DFT results

hexagonal LaCu₂ (space group P6/mmm) was studied in r2SCAN, where its rigidity modulus equals 17.2 GPa, its Young's modulus equals 47.7 GPa, its Poisson's ratio ν equals 0.39, its ρ equals 7.13 g/cm³, its bulk modulus −V(∂P/∂V) equals 70.1 GPa and its universal anisotropy index (5G_V/G_R + K_V/K_R − 6) equals 0.34.

monoclinic Zr₂VN₂ (space group C2/m) was studied in r2SCAN, where its rigidity modulus equals 134 GPa, its Young's modulus equals 333 GPa, its Poisson's ratio ν equals 0.24, its ρ equals 6.72 g/cm³, its bulk modulus −V(∂P/∂V) equals 215 GPa and its universal anisotropy index (5G_V/G_R + K_V/K_R − 6) equals 0.17.

tetragonal SrAuZn₂Al (space group I4mm) was studied in r2SCAN, where its rigidity modulus equals 21.8 GPa, its Young's modulus equals 59.0 GPa, its Poisson's ratio ν equals 0.35, its ρ equals 6.98 g/cm³, its bulk modulus −V(∂P/∂V) equals 65.6 GPa and its universal anisotropy index (5G_V/G_R + K_V/K_R − 6) equals 1.1.

tetragonal Mg₂Ag₃ (space group I4/mmm) was studied in r2SCAN, where its rigidity modulus equals 22.6 GPa, its Young's modulus equals 61.7 GPa, its Poisson's ratio ν equals 0.36, its ρ equals 6.94 g/cm³, its bulk modulus −V(∂P/∂V) equals 76.1 GPa and its universal anisotropy index (5G_V/G_R + K_V/K_R − 6) equals 13.

Within r2SCAN, triclinic Cu₂InRuO₆ (space group P-1) is found to have a rigidity modulus of 54.3 GPa, a Young's modulus of 142 GPa, a Poisson's ratio ν of 0.31, a ρ of 6.52 g/cm³, a bulk modulus −V(∂P/∂V) of 106 GPa and a universal anisotropy index (5G_V/G_R + K_V/K_R − 6) of 1.4.

Within r2SCAN, triclinic CuMgP₂O₇ (space group P-1) is found to have a rigidity modulus of 63.3 GPa, a Young's modulus of 162 GPa, a Poisson's ratio ν of 0.28, a ρ of 3.69 g/cm³, a bulk modulus −V(∂P/∂V) of 116 GPa and a universal anisotropy index (5G_V/G_R + K_V/K_R − 6) of 1.0.

Within r2SCAN, monoclinic Ho₃NSe₃ (space group C2/c) is found to have a rigidity modulus of 38.3 GPa, a Young's modulus of 97.1 GPa, a Poisson's ratio ν of 0.27, a ρ of 7.41 g/cm³, a bulk modulus −V(∂P/∂V) of 68.6 GPa and a universal anisotropy index (5G_V/G_R + K_V/K_R − 6) of 0.40.

monoclinic Sr₂LaInSe₄ (space group P2/m) was studied in r2SCAN+rVV10, where its rigidity modulus equals 24.3 GPa, its Young's modulus equals 61.8 GPa, its Poisson's ratio ν equals 0.27, its ρ equals 5.08 g/cm³, its bulk modulus −V(∂P/∂V) equals 45.3 GPa and its universal anisotropy index (5G_V/G_R + K_V/K_R − 6) equals 1.5.